HSE06 predicts that a (11-20)-oriented surface of CuPt-ordered InP0.5As0.5 (film 8.5 angstroms in thickness) has an electron affinity of 3.7 eV.
PET-OMAD-S (machine-learned potential) predicts that a (010)-oriented surface of MoW2Ta [Cmm2] (film 11.3 angstroms in thickness) has a surface energy of 3.1 J/m2.